Calculated properties

CdMn4Nb (F-43m) was studied in MS-B86bl, where its magnetic moment equals 0.6 Bohr magnetons per atom. Within HSE06 hybrid DFT, Co3PtN (Pm-3m) (+1% biaxial strain in the (001) plane) is found to have a magnetic moment of 1.2 Bohr magnetons per atom. Within PBEsol+SOC, CrNi5 (Cmmm) is found to have a magnetic moment of 0.2 Bohr magnetons per atom. RhNiF6 (R-3) (at the lattice parameters of ZnRhF6) was studied in r²SCAN+rVV10, where its magnetic moment equals 0.4 Bohr magnetons per atom. La2NiO2 (I4/mmm) was studied in PBEsol+SOC (remark: doubtful: the cell's symmetry or starting geometry may have kept it from a lower structure), where its magnetic moment equals 0.0 Bohr magnetons per atom. Within BLYP, L21 AlCo2Ta is found to have a magnetic moment of 0.5 Bohr magnetons per atom. In the lab, it shows a saturation moment per atom of 0.375 μB (L2_1). Co2Mo (Immm) (+2% biaxial strain parallel to (001)) was studied in GGA-PBEsol, where its magnetic moment equals 0.4 Bohr magnetons per atom. RuLaBa2O6 (R-3) (+1.5% biaxial strain parallel to (0001)) was studied in r²SCAN+SOC (remark: not the ground state), where its magnetic moment equals 0.3 Bohr magnetons per atom.